Calculated properties

formula & case & functional & remark & result \\
\hline
Ru(CH2CHCHCH2)(ads) on Ru(0001) & - & optB88-vdW//rev-vdW-DF2 & the same calculation in rev-vdW-DF2 missed its lab check & formation energy relative to Ru(s), CH4(g) and H2(g) 3.83 eV \\
hydrogen adatom on nitrogen-precovered molybdenum (110) (8.0 × 10¹⁴ N atoms/cm²) & surface cell area 1.12 nm² & rev-vdW-DF2 & this method missed its lab check on clean surfaces & formation energy E_f with respect to gaseous H2 -0.31 eV; ΔΔE_ads vs. clean surface (positive = weaker binding) 0.39 eV \\
N occupying the oxygen site in a-InGaZnO4 & at an O site originally bonded to In at 2.06 Å, Zn at 2.16 Å, In at 2.21 Å, In at 2.24 Å, Fermi level at the conduction band minimum, against ½N2 and ½O2 & HSE06 (relaxed in HSE06) & a learned potential made the glass; not checked against measurements, and a related check on crystals missed; one site in one model; includes a lasting rearrangement of the glass & E_f (q = -1) 3.70 eV \\
CH3C(O)CHC(CH2)O(ads) on Rh(111) & - & rev-vdW-DF2 & this method missed its lab check & formation energy w.r.t. CH4(g) + H2O(g) + H2(g) 4.35 eV \\